TiN(100) (bare) versus OH-terminated a-SiO2 at 4.1 per nm², initial uptake of isopropoxodimethylaluminium with no inhibitor, gas-phase precursor at a pressure of 10 Pa by transition-state theory on rev-vdW-DF2//r2SCAN+rVV10 (no better than guessing on published processes) (remark: this method missed its lab check on sticking probabilities; first steps on ideal surfaces, not a film's selectivity; one patch of a glass that a learned potential made; the reference surface relaxed to a lower form; the slab has a lower form; this approach missed its lab check on selectivity; uptake on SiO2 may be too high; uptake on TiN(100) may be too high) => orders of magnitude in uptake-rate ratio, TiN(100) over SiO2, at 150 °C 0.0, orders of magnitude in uptake-rate ratio, TiN(100) over SiO2, at 250 °C 0.0